DFT results

Within r2SCAN+rVV10, CsAmCl3 (space group No. 127) is found to have a crystal density of 4.71 g/cm³, an E_compound − E_competing phases of 24 meV/atom and an atomisation energy per atom of 3.93 eV per atom.

ReOsB4 (space group No. 187) was studied in DFT (PBE), where its crystal density equals 12.74 g/cm³, its E_compound − E_competing phases equals -26 meV/atom, its atomisation energy per atom equals 7.22 eV per atom and its electronic density of states at the Fermi level N(EF) equals 0.15 per eV per atom.

Within vdW-DF3-opt2, ScSe2S (space group No. 63) is found to have a crystal density of 4.89 g/cm³, an E_compound − E_competing phases of 47 meV/atom and an electronic density of states at the Fermi level N(EF) of 0.15 per eV per atom.

BiI2Cl (space group No. 12) was studied in r2SCAN+D4, where its crystal density equals 5.14 g/cm³ and its E_compound − E_competing phases equals 27 meV/atom.

Within r2SCAN+D4, AuSbS (space group No. 29) is found to have a crystal density of 7.93 g/cm³ and an E_compound − E_competing phases of 42 meV/atom.

LiRh2Si2 (space group No. 139) was studied in DFT (r2SCAN), where its crystal density equals 5.78 g/cm³, its E_compound − E_competing phases equals 35 meV/atom, its atomisation energy per atom equals 5.10 eV per atom and its electronic density of states at the Fermi level N(EF) equals 0.42 per eV per atom.

Within DFT (r2SCAN), BaCa3TiN4 (space group No. 88) is found to have a crystal density of 3.79 g/cm³, an E_compound − E_competing phases of -4 meV/atom and an atomisation energy per atom of 4.85 eV per atom.

Within vdW-DF3-opt2, NbSiTe (space group No. 129) is found to have a crystal density of 6.61 g/cm³, an E_compound − E_competing phases of 35 meV/atom and an electronic density of states at the Fermi level N(EF) of 0.49 per eV per atom.